Computed values

Task: estimate the transition-state theory on rev-vdW-DF2//r2SCAN+rVV10 result for the reaction O-H* + SiCl4 → O-SiCl3* + HCl on amorphous SiO2 surface with an OH density of 4.1 nm⁻² (1.45 nm² surface unit cell, gas-phase pressure of 10 Pa) (remark: this method missed its lab check on sticking probabilities; one patch of a glass that a learned potential made; the adsorbed and transition states count from slightly different forms of the surface; the slab has a lower form).
Answer: Arrhenius activation energy for reaction from the adsorbed state (250 °C) 1.07 eV and common logarithm of the forward reaction rate coefficient (per second, from the adsorbed state) at 250 °C 0.9